Calculated properties

an As vacancy near the interface of HfO2 on In-terminated InAs(001), 1.9 Å into the InAs from interface 1, the upper cation-terminated (001) face of InAs against HfO2, at a site bonded to 4 In by HSE (remark: one site in one model; one charge is only metastable; this method missed its lab check) → transition level above valence band of InAs (+3/+2) 0.33 eV, transition level below conduction band of InAs (+3/+2) -0.08 eV, transition level above valence band of amorphous HfO2 (+3/+2) 2.81 eV, transition level below conduction band of amorphous HfO2 (+3/+2) 2.75 eV
3C-SiC (F-43m) containing 1.5×10²¹ cm⁻³ of substitutional Pb_C (3.12% of the C sublattice), neutral dopants on a regular lattice, r2SCAN cell of the dopant-free crystal, SOC off by LAK on r2SCAN geometries (remark: not checked against measurements) → number of free carriers per dopant in the host's bands 0.00
ordered Hf<sub>0.5</sub>Zr<sub>0.5</sub>O<sub>2</sub> (Pc), complex of Si replacing Hf and La replacing Hf, polar orthorhombic phase, Hf and Zr in alternate (001) planes, charge 0, spin 1/2, about C1 symmetry, nucleus: Hf with 7 O at 2.07 to 2.20 Å, 2.14 Å from the atom with the most spin by PBEsol on HSE06 geometries (remark: a lower, rearranged state exists; the isotropic part lacks core polarization) → isotropic ¹⁷⁷Hf hyperfine coupling a -12.2 MHz, axial ¹⁷⁷Hf hyperfine coupling b (A∥ = a + 2b) -0.38 MHz
a shorted capacitor of wurtzite Al0.67Sc0.33N (0001) between Ti-ended TiN(111) electrodes, 8 cation planes thick, ordered alloy with zigzag chains of the rarer cation, rock-salt TiN strained to fit the film, abrupt single-domain model, with 1 N removed and 1 O added for each outermost cation at its top interface, polarized away from the top interface, planes counted from the interface that the polarization points away from by r2SCAN+rVV10 (remark: not checked against measurements; the electrode is strained by up to 5.6%) → mean cation Bader charge in cation plane 1 1.74 e, mean cation Bader charge in cation plane 2 2.23 e, mean cation Bader charge in cation plane 3 2.23 e, mean cation Bader charge in cation plane 4 2.23 e, mean cation Bader charge in cation plane 5 2.23 e, mean cation Bader charge in cation plane 6 2.23 e
zinc-blende GaP (F-43m), O on P's site next to Si on Ga's site, charge -1, spin 1/2, about C1 symmetry, nucleus: O with 1 Si at 1.60 Å and 1 Ga at 1.94 Å, part of the defect, 2.87 Å from the atom with the most spin by r2SCAN on HSE06 geometries (remark: this charge is never the stable one; rough, as it's sensitive to the k-mesh; in a test radical the isotropic part was over 25% off the all-electron value) → isotropic ¹⁷O hyperfine coupling a -12.8 MHz, axial ¹⁷O hyperfine coupling b (A∥ = a + 2b) -2.92 MHz
clean Si<sub>0.5</sub>Ge<sub>0.5</sub>(001)-(2×1) surface, pseudomorphically strained to Si (−2.0% strain), reaction Si2H6(g) → Si2H5* + H* (dissociative adsorption; Si2H5 goes to the Ge atom and H to the Si atom) at the two atoms of one dimer (bare Si and bare Ge), 2.36 nm² simulation cell by RPBE//r2SCAN+rVV10 (remark: r2SCAN+rVV10 missed its lab check on barriers; one random arrangement of the alloy) → activation barrier (from the adsorbed state) 0.33 eV, transition-state energy (relative to the separated reactants) 0.42 eV, reverse barrier 1.51 eV, overall barrier (largest rise from any state to a later one) 0.42 eV
α-cristobalite SiO<sub>2</sub>(101) with a single-silanol density of 4.9 nm⁻², band of the rock of CH3 bonded to N (the 2nd highest in wavenumber of 3 such; 3 modes per cell) at the reacting site after the step B-O-H* + Hf(NMe2)4 → B-O-Hf(NMe2)3* + HNMe2 (earlier: BCl3 binds at O-H and loses Cl as HCl, then H2O replaces the grafted group's Cl with OH, releasing HCl (twice)), slab model with a cell area of 1.6 nm² by r2SCAN+rVV10 (remark: such values missed their lab check in r2SCAN+rVV10; the product may have lower forms) → harmonic wavenumber (intensity-weighted mean) 1151 cm-1, harmonic wavenumber with D in place of H 926 cm-1
β-Ga2O3 (C2/m), Ca on Ga's site next to interstitial Ga, charge +1, spin 1/2, on the Ga site with 6 O at a mean 2.00 Å, about C1 symmetry, nucleus: O with 3 Ga at 1.84 to 1.94 Å, 2.91 Å from the atom with the most spin by HSE (remark: this charge is never the stable one) → isotropic ¹⁷O hyperfine coupling a -89.6 MHz, axial ¹⁷O hyperfine coupling b (A∥ = a + 2b) -13.6 MHz, quadrupole coupling eQVzz/h of ¹⁷O 6.04 MHz, field-gradient asymmetry η 0.29, net spin on the atom (in its Voronoi cell) 0.088 electrons, net s spin on the atom (in its PAW sphere) 0.010 electrons
zinc-blende ZnS (F-43m), Ti replacing Zn, minimum-energy configuration at every charge state by HSE (remark: not checked against measurements) → lowest principal value of the elastic dipole (positive if it expands the crystal) (charge +1, Fermi level at the valence band top) 3.6 eV, middle principal value of the elastic dipole (positive if it expands the crystal) (charge +1, Fermi level at the valence band top) 3.6 eV, highest principal value of the elastic dipole (positive if it expands the crystal) (charge +1, Fermi level at the valence band top) 4.5 eV
TiRu (Pm-3m), In diffusing by the vacancy mechanism, substitutional on the Ti site, paired with V_Ti by optB86b-vdW on r2SCAN geometries (remark: not checked against measurements) → solute-vacancy binding energy (positive if they attract) -0.16 eV
rutile titanium dioxide (P4<sub>2</sub>/mnm), Ir replacing Ti, charge +3, spin 1, about D2h symmetry, nucleus: O with 1 Ir at 1.89 Å and 2 Ti at 2.10 Å, 1.89 Å from the atom with the most spin, mean of 2 alike by DD-PBE0 on HSE06 geometries (remark: the ground state is unsure) → isotropic ¹⁷O hyperfine coupling a 3.97 MHz, axial ¹⁷O hyperfine coupling b (A∥ = a + 2b) 10.8 MHz, quadrupole coupling eQVzz/h of ¹⁷O 3.63 MHz, net spin on the atom (in its Voronoi cell) -0.067 electrons
gas-phase dissociative electron attachment e⁻ + PtMe3(NH2) → PtMe3⁻ + NH2 by B2GP-PLYP-D3(BJ)//ωB97X-D3(BJ) (remark: not checked against measurements) → thermochemical threshold energy at 0 K 0.67 eV
bixbyite indium oxide (Ia-3), complex of an O monovacancy and Sn replacing In, indium site having 6 oxygen neighbours, mean distance 2.19 Å, excess of spin-up over spin-down worth 0 μB at charge +3 and 1 μB at charge +2 by HSE (remark: one charge is never the lowest (negative U); the pair isn't bound at some charges; from an extrapolated curve; such barriers missed their lab check, and real ones can be far lower) → classical capture barrier from the configuration-coordinate curves (electron capture at charge +3) 0.00 eV, Marcus capture barrier (electron capture at charge +3) 0.01 eV
fluorinated monoclinic HfO<sub>2</sub>(-111) surface (18.3 F/nm²), F atom (bonded to C; F-C 1.31 Å; one of 4 alike) of intact adsorbed hexafluorobutadiene, areal coverage of 0.76 per square nanometer by PBEsol ΔSCF on r2SCAN+rVV10 geometries (remark: its lab check passed, but had no case like this; the surface is metastable, as it has a lower form) → core-level F 1s binding energy (from the vacuum level of the adsorbate-free surface, calibrated to one measured line) 694.14 eV
pristine MgO(100), band of the antisymmetric deformation of CH3 bonded to N (mixed with the antisymmetric deformation of CH3 bonded to Si; 4 modes per cell) at the reacting site after the step SiMe3(NMe2) → SiMe3* + NMe2*, slab model with a cell area of 1.4 nm² by r2SCAN+rVV10 (remark: not checked against measurements; the product may have lower forms) → infrared intensity (per cell, field normal to the surface) 3.5 km/mol
zinc-blende gallium arsenide (F-43m), complex of a Ga monovacancy and antisite As on the Ga sublattice, spin state with total moment 1 μB for defect charge 0 and 0 μB for defect charge -1 by HISS (remark: such values missed their lab check) → vertical emission energy if radiative (electron capture at charge 0) 0.86 eV, vertical photoionization energy (electron release from charge -1) 1.44 eV, vertical emission energy if radiative (hole capture at charge -1) 0.28 eV, vertical photoionization energy (hole release from charge 0) 0.85 eV
HCO on Ir(111) with 7.8 preadsorbed Cl atoms per nm², periodic surface cell of 1.03 square nanometres by RPBE//rev-vdW-DF2 (remark: the same calculation in rev-vdW-DF2 missed its lab check on clean surfaces; the layer rearranges into a higher form than its reference, and a lower one may exist; the search may have missed a lower arrangement of the layer) → formation energy (against CH4(g), H2O(g) and H2(g)) 2.68 eV, change in adsorption energy from the clean surface (positive if weaker) 0.89 eV
pristine Mo(110), surface Mo atom (bonded to 10 Mo, and to 2 C of the adsorbate; 0.1 Å below the adsorbate-free surface's top heavy atom) beside intact adsorbed Cr(CO)6, areal coverage of 0.89 per square nanometer by RPBE ΔSCF on r2SCAN+rVV10 geometries (remark: its lab check passed, but had no case like this) → core-level Mo 3d5/2 binding energy (from the Fermi level, calibrated to one measured line) 227.48 eV, core-level Mo 3d5/2 binding-energy shift (relative to the substrate's own line) -0.41 eV
In on Ti's site in amorphous Ru50Ti50, mean over sites by r²SCAN (remark: this method missed its lab check; a learned potential made the glass; only 1 site gave a value; sites were chosen for an easy hop of the host's atom) → activation energy of the vacancy hop relative to Ti's own (barrier difference less binding) 0.10 eV
diffusion of the pair of substitutional Al and a vacancy on Si sites along the Σ11 (113)[1-10] symmetric tilt grain boundary in fluorite NiSi2 by r²SCAN (remark: not checked against measurements) → migration barrier (along [1-10]) 2.13 eV, migration barrier (along [33-2]) 2.79 eV, migration barrier in the easiest direction minus the bulk's 0.68 eV, migration barrier in the easiest direction minus the bulk's, plus the segregation energy 0.14 eV
F/Ru(10-10) with 8.7 F atoms nm⁻² adsorbed on the originally clean surface, in-plane supercell area: 0.92 nm2 by RPBE//r2SCAN+rVV10 (remark: its electronic state is in doubt; r2SCAN+rVV10 missed its lab check on level shifts; r2SCAN+rVV10's magnetism here may be an artefact) → work function 6.22 eV, change in work function from the unmodified surface 1.66 eV
gaseous GeCl2(NCMe), name: (acetonitrile)dichlorogermanium by binary-encounter-Bethe (BEB) theory on G0W0 levels//ωB97X-D3(BJ) (remark: not checked against measurements) → total electron-impact ionization cross section at 70 eV 17.6 Å², total electron-impact ionization cross section at 100 eV 16.8 Å², total electron-impact ionization cross section at 200 eV 12.9 Å², total electron-impact ionization cross section at 500 eV 7.35 Å², total electron-impact ionization cross section at 1000 eV 4.40 Å²
hydroxylated α-Al2O3(0001), with 15.3 bridging OH per nm², C atom (in a molecule with no bond to the surface; bonded to 3 H and Al; one of 3 alike) of intact adsorbed Al2Me6, coverage 0.73 per nm² by HSE06 ΔSCF on r2SCAN+rVV10 geometries (remark: its lab check passed, but had no case like this; partly dissociated, with a bond stretched by over 18%) → core-level C 1s binding energy (from the vacuum level of the adsorbate-free surface, calibrated to one measured line) 287.42 eV
strontium-doped Hf<sub>0.5</sub>Zr<sub>0.5</sub>O<sub>2</sub>, antipolar orthorhombic phase (Pbca), 6.25% of cation sites doped, 3.12% of oxygen sites vacant as compensation, -2% biaxial strain relative to the polar phase's (001) plane, lowest-energy orientation for this phase, one Hf<sub>15</sub>Zr<sub>15</sub>Sr<sub>2</sub>O<sub>62</sub> SQS cell by GGA-PBEsol (remark: not checked against measurements) → shortest edge of the pseudocubic cell 4.939 Å, middle edge of the pseudocubic cell 5.160 Å, longest edge of the pseudocubic cell 5.273 Å